DFT results

According to r²SCAN+rVV10, P21/c ZrO$_{2}$ with 6.25% of the cations replaced by Si and 6.25% by Sn (zero external stress, random alloy modelled by one Zr$_{28}$Si$_{2}$Sn$_{2}$O$_{64}$ SQS) (remark: the monoclinic phase is strongly distorted; a more distorted form of the stress-free monoclinic phase is lower) has an average Bader charge per Si atom of 3.29 e, an average Bader charge per Zr atom of 2.68 e, an average Bader charge per Sn atom of 2.61 e and an average Bader charge per O atom of -1.36 e. According to r²SCAN+rVV10, Dy-substituted anatase TiO$_{2}$ with 2 Dy on the Ti sublattice and 1 vacancy on the O sublattice per 12 f.u. (most stable configuration found, fully relaxed cell, P1 symmetry) (remark: not checked against measurements; the anatase cell is partly reconstructed) has an effective CN of Dy atoms of 6.8, a Δr$_{max}$(Dy) from the ideal site of 0.85 Å and a Δr$_{max}$(O) from the ideal site of 1.31 Å. According to HSE06 on r²SCAN geometries, heavily tin-doped 3C-SiC (F-43m, doping concentration 1.8×10²¹ cm⁻³, 3.7% Si-site substitution) (periodic charge-neutral doping, pristine r2SCAN lattice constants, SOC not included) (remark: not checked against measurements) has a valence-band shift ΔE$_{v}$ relative to the undoped crystal, aligned at the host cores of 0.057 eV, a retained spectral weight at the valence band maximum (VBM) of 88 %, a VBM weight on Sn of 5.5 %, an energy shift of the bottom of the conduction band on doping, with the cores of the host atoms lined up of 0.012 eV, a CBM spectral weight of 98 % and a Sn share of the CB edge of 4.7 %. According to r²SCAN+rVV10, H-adsorbed Pt(111) (θ = 30.0 H/nm², initially adsorbate-free surface) (0.80 nm² supercell) (remark: a rebuilt layer, which a real surface needn't reach; from a provisional projection; r2SCAN+rVV10's magnetism here may be an artefact) has a mean H-Pt ICOHP for added hydrogen bonded to 1 Pt of -3.60 eV and an ICOBI bond index of the H–Pt bonds, averaged over added H with Pt coordination number 1 of 0.59. At the r²SCAN level, a Zn atom (bonded to 4 O at 1.93 to 2.06 Å) in amorphous InZnO_x (In/Zn = 1/5) (pristine structure from quench run 1) (remark: such values missed their lab check; a learned potential made the glass) shows a nuclear quadrupole coupling constant C_Q of ⁶⁷Zn of 8.2 MHz and a quadrupolar asymmetry parameter η$_{Q}$ of 0.43. According to r²SCAN+rVV10, Si(100)-(2×1), with one F on each dimer atom (remark: a thin slab's edges, which may be those of its other face) has an E$_{V}$ relative to E$_{vac}$ of -6.67 eV and an E$_{C}$ relative to E$_{vac}$ of -5.48 eV. At the r²SCAN + harmonic transition-state theory level, oxygen vacancy near the a-ZrO$_{2}$/a-Al$_{2}$O$_{3}$ interface (0.1 Å into the amorphous Al2O3 from interface 1, total charge +1, reaction: H in the O vacancy → the vacancy + H on a nearby anion) (remark: one path at one site in one model; only H's modes are counted; no tunnelling; not checked against measurements) shows a deuterium kinetic isotope effect (k$_{H}$/k$_{D}$) on the forward rate constant at 125 °C of 1.6 and a deuterium kinetic isotope effect (k$_{H}$/k$_{D}$) on the forward rate constant at 400 °C of 1.5. At the r²SCAN level, a Zn atom (neighbours O at 1.92, 1.96 and 1.98 Å; H at 1.70 Å; nearest metal Ga at 2.88 Å; 1.7 Å from the defect) at an O vacancy holding one H (charge 0; as H on metal; the missing O was bonded to 1 In, 1 Ga and 1 Zn; nearest metals Ga at 1.7 Å, In at 1.8 Å, Zn at 2.1 Å, Ga at 3.5 Å and Zn at 3.6 Å) in amorphous In-Ga-Zn oxide (In:Ga:Zn = 1:4:1) (remark: not checked against measurements; a learned potential made the glass; it may ionize in a larger cell; the isotropic part lacks core polarization; this form is never the stable one in HSE06) shows an isotropic value of the ⁶⁷Zn hyperfine A tensor of 104 MHz, a principal value of A(⁶⁷Zn) with the smallest magnitude of 97.0 MHz, a principal value of A(⁶⁷Zn) with the second-largest magnitude of 98.0 MHz and a principal value of A(⁶⁷Zn) with the largest magnitude of 116 MHz.